Computed values

Task: estimate the r2SCAN meta-GGA result for the (0001) surface of Sc4Hf2Tc3Al3 [P-3m1].
Answer: surface energy γ 1.71 J/m²

Q: What does r2SCAN meta-GGA give for an As2Ga3GeSb(110) slab [Imm2, #44]?
A: The surface energy γ is 0.73 J/m².

Task: estimate the r2SCAN meta-GGA result for a CrN4Zn3(010) slab [Pmn2_1, #31] (nonmagnetic calculation).
Answer: surface energy γ 1.04 J/m²

Task: estimate the r2SCAN meta-GGA result for a Be4P2Se3Si3(001) slab [P-4m2, #115] (remark: may be polar).
Answer: surface energy γ 2.44 J/m²

Q: What does r2SCAN meta-GGA give for a Ca2N4OSrZn4(01-18) slab [R3m, #160]?
A: The surface energy γ is 0.84 J/m².

Q: What does r2SCAN meta-GGA give for an AcBe2O5Sm(010) slab [Cc, #9]?
A: The surface energy γ is 1.68 J/m².

Q: What does r2SCAN meta-GGA give for a Rh2Si2Sr(103) slab [I4/mmm, #139]?
A: The surface energy γ is 1.25 J/m².

Task: estimate the DFT (PBEsol) result for the (10-14) surface of CrB2 (chromium diboride) [R-3m, #166] (nonmagnetic calculation).
Answer: surface energy γ 2.84 J/m²

Q: What does DFT (PBEsol) give for the (11-22) surface of TiO [P-62m]?
A: The surface energy γ is 1.84 J/m².

Q: What does DFT (PBEsol) give for an AlMo2Tc3W(110) slab [P4/mmm, #123]?
A: The surface energy γ is 2.94 J/m².

Task: estimate the r2SCAN+rVV10 result for an In3MgN4(221) slab [P-43m, #215].
Answer: surface energy γ 1.63 J/m²

Q: What does r2SCAN+rVV10 give for a Ge3Sb4Te3(0001) slab [R3m, #160]?
A: The surface energy γ is 0.22 J/m².

Q: What does r2SCAN meta-GGA give for the (110) surface of LuY2Au6 [I4/mmm]?
A: The surface energy γ is 1.03 J/m².

Task: estimate the r2SCAN meta-GGA result for a CGaSc3(210) slab [Pm-3m, #221].
Answer: surface energy γ 1.93 J/m²

Task: estimate the r2SCAN+rVV10 result for the (101) surface of CsSc(SeO3)2 [Pnma].
Answer: surface energy γ 0.39 J/m²

Q: What does r2SCAN meta-GGA give for a La3Ni3Si7(115) slab [Amm2, #38] (nonmagnetic calculation)?
A: The surface energy γ is 1.23 J/m².